RPBE//r²SCAN+rVV10 run on Si(100)-(2×1):Cl with one Cl on each dimer atom, etch step (*Ge)2(*SiCl)SiCl + Cl(g) → (*Ge)2SiCl2 + *SiCl• (Cl• breaking the Si-Si dimer bond; Ge in place of two of the site's Si neighbours), A = 1.18 nm² per surface cell (remark: r2SCAN+rVV10 missed its lab check on barriers; a structure isn't fully relaxed; its electronic state is in doubt; other bonds change too; semilocal DFT tends to lower or remove radicals' barriers; the etchant has already bound at the start; the path was followed in a higher electronic state; the saddle may be that of another motion) finished: activation barrier (from an intermediate) = 0.18 eV, overall barrier (largest rise from any state to a later one) = 0.22 eV
r²SCAN+rVV10 run on amorphous SiO₂ surface with a Si-CH₃ density of 4.1 nm⁻², reaction Hf(MeCp)2Me(OMe) → Hf(MeCp)2(OMe)* + Me* (opening one of the surface's Si-O bonds; Hf(MeCp)2Me(OMe) = methoxo(methyl)bis(methylcyclopentadienyl)hafnium), slab cell with a surface area of 1.45 nm² (remark: this method missed its lab check on barriers; a lower path may exist; may include the release of crowding strain; one patch of a glass that a learned potential made; the slab may have a lower form) finished: activation barrier (from the adsorbed state) = 2.02 eV, transition-state energy (relative to the separated reactants) = 1.29 eV
HSE06-D3(BJ)//r²SCAN+rVV10 run on (0001) face of beta-Si₃N₄ carrying 6.0 NH₂ and 6.0 NH groups per square nanometer, etch step (*N)2(*NH)SiCl + H2O(g) → (*N)2SiCl(OH)···*NH2 (H2O adding across the Si-N back bond (to *NH)), 1.50 nm² slab model (remark: r2SCAN+rVV10 missed its lab check on barriers) finished: activation barrier (from the adsorbed state) = 1.86 eV, transition-state energy (relative to the separated reactants) = 1.47 eV
ωB97M-V//r²SCAN+rVV10 with a CCSD(T) cluster correction run on otherwise H-passivated Si(001)-2×1 surface, reaction F* + H* → HF(g) (recombinative desorption) at the two atoms of one dimer (Ge-F and Ge-H), lateral cell area of 2.36 nm² (remark: r2SCAN+rVV10 missed its lab check on barriers) finished: activation barrier = 2.03 eV, reverse barrier (from the adsorbed products) = 0.47 eV, overall barrier (largest rise from any state to a later one, desorption included) = 2.03 eV
ωB97M-V//r²SCAN+rVV10 run on OH-terminated amorphous Al₂O₃ (7.2 OH nm⁻²), reaction O-H* + EtI → O-C2H5* + HI (EtI = iodoethane), slab cell with a surface area of 1.11 nm² (remark: r2SCAN+rVV10 missed its lab check on barriers; one patch of a glass that a learned potential made; other bonds change too; the slab has a lower form) finished: activation barrier (from the adsorbed state) = 0.98 eV, transition-state energy (relative to the separated reactants) = 0.27 eV, largest barrier from a minimum on the path itself = 1.23 eV
r²SCAN+rVV10 run on amorphous Si₂N₂O slab bearing NH₂ (1.7 nm⁻²), OH (3.4 nm⁻²) and NH (3.4 nm⁻²), reaction O-H* + Ru(EtCp)2 → O-Ru(EtCp)* + EtCpH (Ru(EtCp)2 = bis(ethylcyclopentadienyl)ruthenium), slab cell with a surface area of 1.18 nm² (remark: this method missed its lab check on barriers; its edge-sharing tetrahedra may be unusually reactive; one patch of a glass that a learned potential made; the slab has a lower form) finished: activation barrier (from the adsorbed state) = 2.14 eV, transition-state energy (relative to the separated reactants) = 1.17 eV
ωB97M-V//r²SCAN+rVV10 run on OH-terminated amorphous Ta₂O₅ (4.7 OH nm⁻²), reaction BuPO3H2 → O2P(OH)Bu* + H* (by O-H scission; BuPO3H2 = butylphosphonic acid), slab cell with a surface area of 1.27 nm² (remark: r2SCAN+rVV10 missed its lab check on barriers; one patch of a glass that a learned potential made; the slab has a lower form) finished: activation barrier (from the adsorbed state) = 0.33 eV, transition-state energy (relative to the separated reactants) = -1.93 eV
r²SCAN+rVV10 run on bare wurtzite ZnO(10-10), ligand transfer O* + PCl3 → O-PCl2* + Cl*, which hands Cl to a top Zn atom (originally bonded to 3 O), 1.34 nm² cell (remark: not checked against measurements; a lower path may exist; no saddle was found) finished: activation barrier (from the start of the path) = 0.00 eV